Compound & Symmetry & Case & Method & Result \\
\hline
IrNiSi2 & Pmn21 & (100) surface, 7.0 Å film & PBE & work function 4.85 eV \\
ordered Hf0.5Ti0.5O2(100) surface & P-421m, no. 113 & 4.8 Å film & PBE & electron affinity 4.15 eV \\